Simulation summary

The reaction Ga(CH3)3(g) + H* → Ga(CH3)2* + CH4(g) (exchange with a surface group; the molecule's C atom bonds to the surface group's H atom, and the rest of the molecule stays on the surface) at a surface N atom on H-covered AlN(000-1) (H on three top atoms in four, 1.00 nm² cell) was studied in transition-state theory on ωB97M-V//r2SCAN+rVV10 (remark: not checked against measurements), where its log10(rate/s⁻¹) per free site from the gas at 1 Torr, 1100 °C equals 0.5, its log10(rate/s⁻¹) per free site from the gas at 1 Torr, 1350 °C equals 0.5, its log10(rate/s⁻¹) per free site from the gas at 1 Torr, 1600 °C equals 0.6, its log10 k (s⁻¹) for barrier crossing from the adsorbed state, 1100 °C equals 8.3, its log10 k (s⁻¹) for barrier crossing from the adsorbed state, 1350 °C equals 9.2 and its log10 k (s⁻¹) for barrier crossing from the adsorbed state, 1600 °C equals 9.9.
Within transition-state theory on rev-vdW-DF2//r2SCAN+rVV10, the reaction GeH4(g) → GeH3* + H* (dissociative adsorption) at two bonded surface atoms (bare Si and bare Si) on H/Si(110) surface, H-covered everywhere but the reaction site (lateral cell area of 1.25 nm²) (remark: r2SCAN+rVV10 missed its lab check on barriers) is found to have a log10(rate/s⁻¹) per free site from the gas at 1 Torr, 400 °C of 1.4, a log10(rate/s⁻¹) per free site from the gas at 1 Torr, 600 °C of 1.8, a log10(rate/s⁻¹) per free site from the gas at 1 Torr, 800 °C of 2.0, a log10(rate/s⁻¹) per free site from the gas at 1 Torr, 1000 °C of 2.2, a log10 k (s⁻¹) for barrier crossing from the adsorbed state, 400 °C of 8.8 and a log10 k (s⁻¹) for barrier crossing from the adsorbed state, 600 °C of 9.5.